Computed values

Formula; Case; Method; Remark; Core-level Ti 2p3/2 binding-energy shift (relative to the substrate's own line) [eV]
anatase TiO2(001) hydroxylated to 4.7 terminal OH groups/nm²; "surface Ti atom (bonded to 6 O; 1.5 Å below the adsorbate-free surface's top heavy atom) beside intact adsorbed Hf(NMe2)4, coverage 0.78 × 10¹⁴ cm⁻²"; PBEsol ΔSCF on r2SCAN+rVV10 geometries; "its lab check passed, but had no case like this; the real surface's full reconstruction is left out; at best metastable, as a reacted form is lower; less sure, as electrons probably drifted into a level that the hole pulls down; less sure for a transition metal in a compound"; -0.06
pristine TiN(100); "surface Ti atom (bonded to 5 N, and to Cl and W of the adsorbate; level with the adsorbate-free surface's top heavy atom) beside reacted WCl6 (split into Cl4W (on N and Ti) and 2 × Cl (on Ti)), coverage 0.86 × 10¹⁴ cm⁻²"; RPBE ΔSCF on r2SCAN+rVV10 geometries; "its lab check passed, but had no case like this; other products may be lower"; 0.06
bare C54-TiSi2(001); "surface Ti atom (bonded to 8 Si, and to Cl of the adsorbate; 0.1 Å above the adsorbate-free surface's top heavy atom; one of 3 alike) beside reacted InCl3 (split into In (on Si) and 3 × Cl (on Ti)), coverage 0.64 per nm²"; RPBE ΔSCF on r2SCAN+rVV10 geometries; "its lab check passed, but had no case like this; the thin slab distorts; the surface is metastable, as it has a lower form; other products may be lower"; 0.81